Computed values

α-cristobalite SiO2(101) with a single-silanol density of 4.9 nm⁻², band of the antisymmetric deformation of CH3 bonded to Si (6 modes per cell) at the reacting site before the step O-SiMe3* + Sn(NMe2)4 → O-Sn(NMe2)3* + SiMe3(NMe2) (earlier: SiMe3(NMe2) binds at O-H and loses NMe2 as HNMe2), 1.6 nm² per periodic cell by DFT (PBEsol) (remark: not checked against measurements) → per-cell infrared absorption intensity for light polarized normal to the surface 11 km/mol
cubic GaAs, arsenic–selenium complex (As(Ga)–Se(As)), charge +1, atom: Se with 3 Ga at 2.45 to 2.46 Å and 1 As at 3.02 Å, part of the defect by DFT (r2SCAN) → ground-state Bader charge of Se -0.74 e
diamond cubic Si, gold–selenium complex (Au(Si)–Se(Si)), charge 0, spin 1/2, about Cs symmetry, nucleus: Au with 3 Si at 2.35 to 2.37 Å and 1 Se at 2.76 Å, part of the defect and with the most spin by hybrid DFT (HSE06) (remark: sensitive to the k-mesh) → Voronoi atomic spin population ρ 0.202 electrons, l = 0 projected spin population in the atom's PAW sphere -0.004 electrons, local p-channel spin population (PAW-sphere projection) 0.088 electrons, atomic d spin population ρd (PAW sphere) 0.048 electrons
amorphous oxide of Ga and Zn in the atomic ratio 1:1, O atom (bonded to 2 Ga and 1 Zn; 2.77 Å from the defect) at interstitial H (charge -1; as H on metal; nearest metals Zn at 1.7 Å, Zn at 1.7 Å, Ga at 2.6 Å, Ga at 3.0 Å and Zn at 3.4 Å) by DFT (r2SCAN) (remark: such values missed their lab check; a learned potential made the glass; the structure isn't a minimum in HSE06; usually not the lowest form at this charge) → ¹⁷O NMR quadrupolar coupling parameter C_Q 5.05 MHz, EFG asymmetry parameter η 0.36
CHCOH adsorbed on the Rh (100) facet by r2SCAN+rVV10//rev-vdW-DF2 (remark: the same calculation in rev-vdW-DF2 missed its lab check on binding energies) → Gibbs adsorption energy within the harmonic approximation at 200 °C and 10 Pa -2.98 eV, Gibbs adsorption energy within the harmonic approximation at 300 °C and 10 Pa -2.70 eV, Gibbs adsorption energy within the harmonic approximation at 400 °C and 10 Pa -2.42 eV
RuO2 (P42/mnm), F trapped at a vacancy of Ru, F next to 2 Ru and 2 O, host O displaced off the lattice sites, including the vacancy's formation, F taken from HF with release of H2, removed Ru referred to the pure element by r2SCAN+rVV10 on rescaled r2SCAN geometries (remark: not checked against measurements; run without spin, though r2SCAN would give the crystal moments) → solution energy without ZPE correction 6.24 eV, solution energy with zero-point vibrational energy (ZPVE) evaluated at the r2SCAN level 6.19 eV
glassy Ta3N5, reaction Ta-N + CH3OH → Ta-OCH3 + H-N of one molecule with one Ta-N bond, one typical site with d(Ta–N) = 2.2 Å, CN(attacked Ta) = 6 N, CN(leaving N) = 4 Ta, ∠Ta–N–Ta = 97°, 112° and 122° to this bond by PBE0-D3(BJ) on r2SCAN+rVV10 geometries (remark: a learned potential made the glass) → calculated band gap Eg at Γ of the pristine host (no molecule present) 2.97 eV
bare TiN(100), W atom (bonded to O and 4 Cl, and to N of the surface) of intact adsorbed WOCl4, coverage 0.86 per nm² by r2SCAN on r2SCAN+rVV10 geometries → Bader charge on W in the ground state 2.12 e, Bader charge on core-ionised W, counting the hole's positive charge 1.70 e, extra electrons in the adsorbate's Bader volumes with the core hole relative to the ground state (overestimate of charge transfer) 1.20
vacancy on the Si site near the interface of the Hf0.5Zr0.5O2/SiO2 layers on Si(001), in Si, d = 1.7 Å from interface 1 (top Si(001) face/SiO2), site CN = 4 (Si) by HISS (remark: one site in one model; a nearby site is lower; a lower state of another sort isn't counted; the defect moves or rebonds away from this site; includes a wider rearrangement of the stack; the same calculation in HSE06 missed its lab check) → effective correlation energy U_eff at charge state +1 0.15 eV, effective correlation energy U_eff at charge state 0 1.36 eV
missing O atom near the interface of a GeO2 film on Ge(111), 1.4 Å into a-GeO2 from interface 1, 2 Ge neighbors, EF = E_VBM(Ge), O2 molecule reference by hybrid DFT (HSE06) (remark: one site in one model; not checked against measurements) → defect formation energy E_f for q = +2 4.65 eV, defect formation energy E_f for q = 0 2.99 eV
4H-SiC(11-20) + 7.5 HCl/nm² (adsorbed on the bare surface), 1.07 nm² slab cell by HSE06//r2SCAN+rVV10 (remark: r2SCAN+rVV10 missed its lab check on level shifts) → E_vac(modified) − E_vac(unmodified), each relative to the potential deep in the slab 0.52 eV
dissociation of adsorbed IrCl(CO)3 into adsorbed Ir(CO)3 and Cl on Zn-precovered Ir(111) (15.5 Zn atoms per nm²), slab cell with a surface area of 1.03 nm² by r2SCAN+rVV10//rev-vdW-DF2 (remark: the same calculation in rev-vdW-DF2 missed its lab check on clean surfaces' barriers; DFT didn't follow the whole path) → transition-state energy referenced to the vapor-phase reactant -1.63 eV
gaseous SnH3(iPr), name: trihydrido(isopropyl)tin by G0W0@ωB97X-D3(BJ)//ωB97X-D3(BJ) (remark: not checked against measurements) → binding energy of occupied level 8 counted down from the HOMO, degenerate levels counted once 15.6 eV, binding energy of occupied level 9 counted down from the HOMO, degenerate levels counted once 16.8 eV, binding energy of occupied level 10 counted down from the HOMO, degenerate levels counted once 19.3 eV, binding energy of occupied level 11 counted down from the HOMO, degenerate levels counted once 22.4 eV, binding energy of occupied level 12 counted down from the HOMO, degenerate levels counted once 24.8 eV
nitrided SiO2 on the (0001) and (000-1) faces of 4H-SiC, N atom (bonded to 3 Si at 1.77 to 1.82 Å; 2.9 Å from the defect's centre; 0.9 Å into the 4H-SiC from the interface at the C face (000-1) of 4H-SiC) at interstitial H (charge -1; 0.2 Å into the amorphous SiO2 from the interface at the C face (000-1) of 4H-SiC) in a stack by PBEsol ΔSCF on HSE06 geometries (remark: atoms' shifts narrowly missed their lab check; one small model of the interface; atoms move off their sites) → N 1s XPS peak position in binding energy (4H-SiC VBM at zero, calibrated to one measured peak) 396.64 eV
TS for inward diffusion of B at Nb(110), B at 1.6 at./nm², between its strongest binding sites on the surface and within 2.15 Å below it by rev-vdW-DF2 → vertical position of B above the clean surface's outermost atoms -0.29 Å, r(B–nearest Nb) 2.14 Å, net Bader charge of B -1.15 e
TaN (P-62m, #189), vacancy-assisted zinc migration, Ta-site substitutional–vacancy pair, vacancy also on the Ta site by DFT (r2SCAN) → q_Bader(Zn) at the transition state 0.83 e, Zn magnetic moment at the saddle point 0 μB, transition-state relaxation volume 2.2 Å3, d_min(Zn-N) at the TS 1.93 Å
W2C (P-31m, #162), Rh solute, element-rich limits at μi = μi(pure element) or where a vacancy formation energy reaches zero, other compounds neglected by optB86b-vdW on r2SCAN geometries (remark: the same calculation in r2SCAN missed its lab check) → equilibrium activation energy Q for diffusion via W vacancies in the W-rich limit, measured from its lowest-energy site 4.27 eV, activation energy for W-vacancy-mediated diffusion at equilibrium under C-rich conditions, referenced to the most stable site 4.19 eV
In-Ga-Zn oxide (amorphous, 3:2:1 metal atomic ratio), Ga atom (neighbours O at 1.82, 1.88 and 1.94 Å; H at 1.51 Å; nearest metal Zn at 2.76 Å; 1.51 Å from the defect) at an O vacancy holding two H (charge 0; as two H on metals; the missing O was bonded to 1 In and 2 Ga; nearest metals Ga at 2.1 Å, In at 2.1 Å, Ga at 2.4 Å, Ga at 3.2 Å and In at 3.7 Å) by DFT (r2SCAN) (remark: such values missed their lab check; a learned potential made the glass) → ⁷¹Ga quadrupole coupling constant (C_Q) -38.1 MHz, EFG asymmetry parameter η 0.73
amorphous InGaZnO4 with 6.9 OH/nm², band of the Si-H stretch of SiH2 bonded to two O (the higher in wavenumber of 2 such; one mode per cell) at the reacting site after the step O-H* + O-SiH3* → (O)2SiH2* + H2 (earlier: SiH3(NiPr2) binds at O-H and loses NiPr2 as HNiPr2), 1.2 nm² per periodic cell by DFT (PBEsol) (remark: one small patch, and a learned potential made the glass; the product may have lower forms) → mean internuclear distance r of the bonds taking part in the stretch 1.498 Å
V_O+H complex in a-InSiO with In:Si = 5:1, site-averaged (5 sites) with 2 In + 1 Si in the surrounding shell by hybrid DFT (HSE06) (remark: a learned potential made the glass; not checked against measurements; the RPA puts such levels lower in energy; some of its traps are shallow in r2SCAN, and may ionise in a larger cell; leaves out sites that trap nothing; at some sites another trap is over 1 eV lower) → transition level ε(+1/-1) measured down from the CBM -1.09 eV, EC − ε(+1/-1) after any downhill hop in each charge state -1.12 eV
monoclinic HfO2 (P21/c), Ba on Hf's site next to interstitial Li, charge -1 by DFT (r2SCAN) → O Bader charge (one atom, 3.0 Å from the defect center) -1.35 e, mean Bader charge on 2 O atoms at 3.2 Å from the defect centre -1.33 e, O Bader charge (one atom, 3.4 Å from the defect center) -1.40 e, O Bader charge (one atom, 3.9 Å from the defect center) -1.27 e, O Bader charge (one atom, 4.0 Å from the defect center) -1.34 e, O Bader charge (one atom, 4.1 Å from the defect center) -1.39 e
an O vacancy near the interface of amorphous HfO2 on amorphous Al2O3, 4.1 Å into the amorphous HfO2 from interface 1, at a site bonded to 3 Hf by hybrid DFT (HSE06) (remark: one site in one model; this method missed its lab check) → isotropic Hf-177 hyperfine coupling constant of the atom with the largest spin density, charge state -1 2.3 MHz
In-Ga-Zn oxide (amorphous, 2:1:2 metal atomic ratio), O atom (bonded to 2 In, 1 Ga and 1 Zn; 3.51 Å from the defect) at interstitial H (charge +1; as a hydroxyl; nearest metals Zn at 2.5 Å, In at 2.7 Å, Zn at 2.7 Å, In at 2.8 Å and In at 3.5 Å) by LAK on r2SCAN geometries (remark: such values missed their lab check; a learned potential made the glass; includes a lasting rearrangement of the glass) → ¹⁷O NMR quadrupolar coupling parameter C_Q -2.85 MHz
the reaction Ru(MeCp)2* → Ru(cyclo[C(CH2)CHCHCHCH])(MeCp)* + H* on Ru(0001) precovered with 10.1 H per nm², 1.59 nm² cell by rev-vdW-DF2 (remark: this method missed its lab check on clean surfaces' barriers; the search may have missed a lower arrangement of the layer) → activation energy from the adsorbed reactant 0.56 eV, change in apparent activation energy relative to the clean surface, both measured from the gas phase 0.31 eV
wurtzite AlN (P63mc, #186), scandium–nitrogen complex (Sc(Al)–N(i)), charge +2, spin 1/2, about Cs symmetry, nucleus: N with 4 Al at 1.84 to 1.91 Å, 3.02 Å from the atom with the most spin, mean of 2 alike by hybrid DFT (HSE06) → ¹⁴N isotropic hyperfine coupling constant 2.20 MHz, ¹⁴N anisotropic hyperfine constant b (A∥ = a + 2b) 0.97 MHz, Voronoi atomic spin population ρ 0.016 electrons, l = 0 projected spin population in the atom's PAW sphere 0.001 electrons, local p-channel spin population (PAW-sphere projection) 0.011 electrons
rhombohedral LaAlO3, missing aluminum atom, spin magnetic moments of 3 and 2 μB in charge states +2 and +1, respectively by hybrid DFT (HSE06) (remark: the same atoms are lower as another defect; the spin is unsure; such energies were too low in their lab check) → vertical luminescence energy for conduction-band electron capture, initial defect charge +2 3.41 eV, vertical photoionisation energy for hole release from charge state +2 2.05 eV
monoclinic Ga2O3, selenium-on-oxygen substitution, charge +3, spin 1/2, on the O site with 3 Ga at a mean 1.91 Å, about C1 symmetry, nucleus: Ga with 4 O at 1.81 to 1.89 Å, 3.1 Å from the atom with the most spin by r2SCAN on HSE06 geometries (remark: this charge is never the stable one; the sign means little, as η is near 1) → e²qQ/h for ⁶⁹Ga 14.1 MHz
Hf0.5Zr0.5O2 + 6.25 at.% Er (cation basis), orthorhombic Pbca, antipolar, with 1.56% of O sites empty to balance the dopant charge, 0% biaxial strain relative to the polar phase's (111) plane, lowest-energy orientation for this phase, one Hf15Zr15Er2O63 SQS cell by r2SCAN+rVV10 → ECN of O 3.4, d_mean(O), bond length 2.143 Å
HfC (Fm-3m, #225), under (111)[11-2] shear, all other stress components relaxed by DFT (r2SCAN) (remark: past the first instability in r2SCAN) → volumetric strain at a shear strain of 21% 3.9 %, volumetric strain at a shear strain of 24.5% 5.3 %, volumetric strain at a shear strain of 28% 6.8 %, volumetric strain at a shear strain of 31.5% 8.5 %, volumetric strain at a shear strain of 35% 10.3 %, volumetric strain at a shear strain of 38.5% 12.3 %
uncoated wurtzite-phase ZnO (10-10), ordered monolayer of the sulfonic acid C8H18O3S (R-SO3H → RSO3* + H*, R = octyl, H* on a surface anion), grafting density 2.98 molecules/nm², 1 per simulation cell by rev-vdW-DF2 (remark: this kind of calculation missed its lab check; such changes were mostly too negative) → work function shift ΔΦ on coating (vacuum-level step, excluding band bending) 0.11 eV
HfO2 + 12.5 at.% Sc (cation basis), orthorhombic Pbca, antipolar, with 3.12% of O sites empty to balance the dopant charge, +2% biaxial strain relative to the polar phase's (001) plane, lowest-energy orientation for this phase, one Hf28Sc4O62 SQS cell by DFT (LDA) (remark: not checked against measurements) → relative energy with respect to the ferroelectric Pca2_1 film -19.4 meV per formula unit
Cu (Fm-3m, #225), pair of substitutional nickel (replacing copper) and interstitial carbon atoms, 108-site supercell, pair separation 4.03 Å, 1 common host neighbor, C coordinated by 6 Cu by DFT (r2SCAN) → d_min(C-Cu) 1.90 Å